First-principles data

## F4NaTl3 (R-3m, #166)
PBE results
formation enthalpy: -1.9 eV per atom

## AgSe2 (Pnnm, #58)
PBEsol with the coupling to phonons results
Sommerfeld coefficient: 4.97 mJ/(mol K²)

## CsBaP (P4/nmm), temperature: 300
PET-OMAD, anharmonic (SCPH) (on a structure that the potential relaxed and DFT didn't) results
lowest static phonon frequency in the supercell at 300 K (SCPH, machine-learned potential): -4 cm⁻¹
lowest cell-doubling ω_static (SCPH, 300 K, MLIP): -4 cm⁻¹
static SCPH frequency of the lowest zone-center optical mode (when polar) at 300 K using an MLIP: 25 cm⁻¹
anharmonicity measure σ^A at 300 K (SCPH, MLIP): 0.30
F_vib(300 K, SCPH, MLIP): -80.9 meV/atom

## La2SbTe (R-3m)
PBEsol results
net magnetic moment μ: 0.0 μ_B/atom

## Be7N6Si (Pc, #7)
r2SCAN results
calculated direct gap Eg^dir: 4.88 eV

## B2Ca3N4 (R-3m, #166)
r2SCAN results
cell volume per atom: 14 Å³/atom

## ErPO4 (I41/amd)
r2SCAN, of the electrons alone, at long wavelengths results
index of refraction (n): 1.766
birefringence magnitude: 0.095
expt.: refractive index = 1.852 (at 589 nm, along c)

## HfRbS2 (P63/mmc, #194)
r2SCAN+rVV10 results
formation enthalpy: -1.7 eV per atom